Calculated properties

We ran r²SCAN+rVV10 on N2H4 adsorbed on a freestanding MoS2 monolayer with one S vacancy per 16 top-layer S sites (adsorbed without dissociation, 0.72/nm²) and found that its deformation energy of the surface is 0.34 eV, its deformation energy of the adsorbate is 0.15 eV, its interaction energy of the deformed adsorbate and surface is -0.93 eV, its nonlocal dispersion term of the adsorption energy is -0.27 eV, its zero-point energy change on adsorption is 0.07 eV and its highest harmonic wavenumber of the adsorbate is 3509 cm-1.
We ran r²SCAN+rVV10 on N2O adsorbed on monolayer WSe2 (freestanding) (adsorbed without dissociation, 0.66/nm²) and found that its deformation energy of the surface is 0.00 eV, its deformation energy of the adsorbate is 0.00 eV, its interaction energy of the deformed adsorbate and surface is -0.18 eV, its nonlocal dispersion term of the adsorption energy is -0.12 eV, its zero-point energy change on adsorption is 0.01 eV and its highest harmonic wavenumber of the adsorbate is 2334 cm-1.
When Si(OEt)4 adsorbed on bare TiN(111), ending in Ti (adsorbed without dissociation, 0.68/nm²) is calculated with r²SCAN+rVV10 (remark: the slab's magnetism is unchecked; the slab's magnetism is probably much exaggerated; at best metastable, as a reacted form is lower in r2SCAN+rVV10), the deformation energy of the surface is 0.13 eV, the deformation energy of the adsorbate is 1.90 eV, the interaction energy of the deformed adsorbate and surface is -4.68 eV and the nonlocal dispersion term of the adsorption energy is -0.89 eV.
We ran r²SCAN+rVV10 on SiMe2(NMe2)2 adsorbed on chlorinated monoclinic HfO2(-111), with 2.3 terminal Cl and 6.9 bridging Cl per nm² (adsorbed without dissociation, 0.76/nm²) and found that its deformation energy of the surface is 0.01 eV, its deformation energy of the adsorbate is 0.02 eV, its interaction energy of the deformed adsorbate and surface is -0.56 eV and its nonlocal dispersion term of the adsorption energy is -0.42 eV.
We ran r²SCAN+rVV10 on WF6 on the clean zb-ZnS(110) surface (adsorbed without dissociation, 0.82/nm²) and found that its deformation energy of the surface is 0.22 eV, its deformation energy of the adsorbate is 1.22 eV, its interaction energy of the deformed adsorbate and surface is -1.90 eV and its nonlocal dispersion term of the adsorption energy is -0.36 eV.
We ran r²SCAN+rVV10 on Hf(MeCp)2Me(OMe) adsorbed on bare W(110) (adsorbed without dissociation, 0.67/nm²) (remark: partly dissociated, with a bond stretched by over 18%) and found that its deformation energy of the surface is 0.42 eV, its deformation energy of the adsorbate is 5.09 eV and its interaction energy of the deformed adsorbate and surface is -9.44 eV.
When acetic acid adsorbed on diamond(111), with one H on each top C atom (coverage 1.14 per nm², intact) is calculated with r²SCAN+rVV10, the deformation energy of the surface is 0.00 eV, the deformation energy of the adsorbate is 0.00 eV, the interaction energy of the deformed adsorbate and surface is -0.29 eV and the nonlocal dispersion term of the adsorption energy is -0.21 eV.
When acetic acid adsorbed on Ge(110), with one H on each top Ge atom (adsorbed without dissociation, 0.74/nm²) is calculated with r²SCAN+rVV10, the deformation energy of the surface is 0.01 eV, the deformation energy of the adsorbate is 0.00 eV, the interaction energy of the deformed adsorbate and surface is -0.28 eV and the nonlocal dispersion term of the adsorption energy is -0.15 eV.
When SiH(NMe2)3 adsorbed on fluorinated anatase TiO2(101), with 5.2 terminal F and 5.2 bridging F per nm² (adsorbed without dissociation, 0.86/nm²) is calculated with r²SCAN+rVV10 (remark: the gap nearly closes, so it's sensitive to the cell and method; at best metastable, as a reacted form is lower in r2SCAN+rVV10), the deformation energy of the surface is 0.25 eV, the deformation energy of the adsorbate is 0.12 eV, the interaction energy of the deformed adsorbate and surface is -1.43 eV and the nonlocal dispersion term of the adsorption energy is -0.48 eV.
We ran r²SCAN+rVV10 on MoO2Cl2 adsorbed on GaN(10-10), with one OH on each top Ga and one H on each top N (coverage 1.01 per nm², intact) and found that its deformation energy of the surface is 0.57 eV, its deformation energy of the adsorbate is 1.13 eV, its interaction energy of the deformed adsorbate and surface is -3.38 eV, its nonlocal dispersion term of the adsorption energy is -0.46 eV, its zero-point energy change on adsorption is 0.02 eV and its highest harmonic wavenumber of the adsorbate is 1020 cm-1.
We ran r²SCAN+rVV10 on InMe3 adsorbed on bare tetragonal SrTiO3(001), SrO-ended (coverage 0.83 per nm², intact) (remark: the real surface's reconstruction is left out) and found that its deformation energy of the surface is 0.20 eV, its deformation energy of the adsorbate is 0.33 eV, its interaction energy of the deformed adsorbate and surface is -2.74 eV and its nonlocal dispersion term of the adsorption energy is -0.41 eV.
When hexafluoroacetylacetone (enol) adsorbed on hydroxylated β-Ga2O3(010), with 5.8 terminal OH and 5.8 bridging OH per nm² (coverage 0.73 per nm², intact) is calculated with r²SCAN+rVV10, the deformation energy of the surface is 1.68 eV, the deformation energy of the adsorbate is 3.36 eV, the interaction energy of the deformed adsorbate and surface is -6.23 eV and the nonlocal dispersion term of the adsorption energy is -0.64 eV.